RPBE predicts that diffusion of the Ti vacancy in bulk rock-salt TiN (remark: not checked against measurements) has a migration barrier E_m of 3.53 eV.

rev-vdW-DF2 gives the reaction AlBrCl2* → AlCl2* + Br* on Al-terminated Al3Ta(110) (remark: this method missed its lab check) an activation energy (E_a) relative to the adsorbed reactant state of 0.48 eV and a transition-state energy relative to the gas-phase reactant of -1.88 eV.

r2SCAN+rVV10 with spin–orbit coupling predicts that a vacancy of S in free-standing monolayer WS2 (2H) under 4% biaxial tension (remark: such values missed their lab check) has a (0/-1) defect level above the top of the valence band of 1.20 eV, a (0/-1) defect level below the bottom of the conduction band of -0.21 eV and a (0/-1) transition level referenced to vacuum of -4.47 eV.

r2SCAN+rVV10 predicts that H2O* on bixbyite Y2O3(111) fluorinated to 9.3 F per nm² (coverage 0.52 per nm², intact) (remark: one of several forms of this termination) has a net atoms-in-molecules (Bader) charge on the adsorbate of 0.01 e and an adsorbate-induced shift of the vacuum level of 0.00 eV.

r2SCAN with a full core hole gives an O atom (neighbours Ga at 1.78 Å (which has 4 O), Ga at 1.78 Å (4 O); 3.63 Å from the defect) at an O vacancy (charge 0; the missing O was bonded to 3 Ga; nearest metals Ga at 1.3 Å, Ga at 1.7 Å, Ga at 2.4 Å, Ga at 3.3 Å and Ga at 3.7 Å) in Ga2O3 with an amorphous structure (1 eV broadening, energy scale calibrated to ZnO's measured peak) (remark: such values missed their lab check; a learned potential made the glass) an oxygen K-edge photoabsorption onset (defined by σ reaching 0.25 Mb) of 531.52 eV, an O K-edge XAS centroid (528–548 eV) of 538.74 eV, an oxygen K-edge absorption peak energy (1st of 4 peaks) of 533.3 eV, an O K-edge XAS peak position (peak 2 of 4) of 535.9 eV, an E_peak (O K-edge absorption, peak 3 of 4) of 539.4 eV and an O K-edge XANES peak energy (peak 4 of 4) of 543.7 eV.

ωB97M-V//ωB97X-D3(BJ) gives the gas-phase dissociative ionization e⁻ + Ru(chd) → Ru + chd⁺ + 2 e⁻ (chd: 1,3-cyclohexadiene) (remark: not checked against measurements; unsure, as CCSD(T) disagrees; an atom's spin-orbit lowering may be too small) a thermochemical threshold at 0 K of 10.19 eV.

r2SCAN+rVV10 on r2SCAN geometries gives cleavage on the (110) plane of HfN in Fm-3m (with a stepped cut in a cell of 4.52 × 6.40 Å) (remark: not checked against measurements; r2SCAN probably overstates the clean faces' magnetism) a relaxed work of separation W_sep for the lowest-energy structure found with r2SCAN (both surfaces combined) of 5.31 J/m².

RPBE-D3//r2SCAN+rVV10 predicts that Co(acac)3 adsorbed on hydroxylated α-Al2O3(0001), with 15.3 bridging OH per nm² (coverage 0.73 per nm², intact) (remark: not checked against measurements) has an adsorption energy (negative if bound) of -0.98 eV.